- tungsten (W) (Im-3m), point defect Y_W: r²SCAN relaxation volume in a 216-site supercell 7.1 Å3, d_min(defect–W) 2.82 Å, Bader net charge of the yttrium atom forming the defect 1.29 e
- amorphous InGaZnO4 of low density (5.53 g/cm³), O atom (bonded to 1 Ga and 2 Zn; 3.05 Å from the defect) at interstitial H (charge +1; as a hydroxyl; nearest metals Ga at 2.4 Å, In at 2.7 Å, Ga at 2.8 Å, Zn at 2.9 Å and In at 3.5 Å): HSE06 on r2SCAN geometries (remark: such values missed their lab check; a learned potential made the glass) oxygen-17 quadrupolar coupling C_Q 5.81 MHz
- sinoite (disilicon dinitride oxide), point defect P_Si, charge 0, spin 1/2, about C1 symmetry, nucleus: Si with 1 O at 1.65 Å and 3 N at 1.72 to 1.73 Å, 3.02 Å from the atom with the most spin: DD-PBE0 on HSE06 geometries (remark: this charge is never the stable one) spin-up minus spin-down electron count in the atom's Voronoi cell 0.004 electrons
- the reaction Mo(N(CH3)2)* + O* → Mo(CH3NCH2)* + OH* on Mo(110): r2SCAN+rVV10//rev-vdW-DF2 (remark: this method puts whole depositions too far uphill) energy of reaction with all species adsorbed separately 0.30 eV
- amorphous multicomponent oxide with In, Ga and Zn cations in a mole ratio of 1:1:4, O atom (bonded to 1 In and 3 Zn; 3.54 Å from the defect) at interstitial H (charge -1; as a hydroxyl; nearest metals Zn at 2.4 Å, Zn at 2.6 Å, Zn at 2.6 Å, Ga at 2.7 Å and In at 2.7 Å): LAK on r2SCAN geometries (remark: such values missed their lab check; a learned potential made the glass; the structure isn't a minimum in HSE06; it may ionize in a larger cell; metals trap two of the electrons, and in HSE06 such forms are almost never as stable as charge +1) oxygen-17 quadrupolar coupling C_Q -2.52 MHz
- (121) twin grain boundary in MnP-structured NiSi: r2SCAN + Landauer transport (remark: this method missed its lab check on pure metals' clean boundaries) AR 1.66 fΩ m², mean reflection coefficient for electrons 49.7 %, specific Landauer conductance (per unit area) 0.2986 ×10¹⁵ S/m²
- HfZrO4 (Pc), C on O's site next to a vacancy of O, polar orthorhombic phase, Hf and Zr in alternate (001) planes, charge +1, spin 1/2, on the O site with 2 Hf and 2 Zr at a mean 2.19 Å and the O site with 2 Hf and 2 Zr at a mean 2.19 Å, about C1 symmetry, nucleus: Hf with 7 O at 2.03 to 2.26 Å, 4.45 Å from the atom with the most spin: PBEsol on HSE06 geometries (remark: this charge is never the stable one; the isotropic part lacks core polarization) Hf-177 isotropic HFCC 19.5 MHz, dipolar ¹⁷⁷Hf hyperfine coupling constant T (A∥ = a_iso + 2T) 1.76 MHz
- amorphous GeS2 network, reaction Ge-S + H2O → Ge-OH + H-S of one molecule with one Ge-S bond, at one 2.23 Å bond picked as typical, with the attacked Ge bonded to 4 S, and the leaving S to 2 Ge at an angle of 109° to the bond: r2SCAN+rVV10 (remark: this method missed its lab check on reaction energies; a learned potential made the glass) reaction Gibbs energy at 25 °C and 1 bar partial pressure of each gas 0.86 eV, reaction Gibbs energy at 400 °C and 1 bar partial pressure of each gas 1.46 eV, reaction Gibbs energy at 900 °C and 1 bar partial pressure of each gas 2.20 eV